DFT results

Crystal  Space group  Case  Functional  Remark  Classical hole capture barrier at charge +2 from the configuration coordinate diagram [eV]  Marcus-theory energy barrier to hole capture, initial charge +2 [eV]
monoclinic HfO2  #14  Co_i center, total magnetization (μB): 2 for q = +3, 1 for q = +2  HISS  the host also self-traps holes; such barriers missed their lab check, and real ones can be far lower  0.04  0.04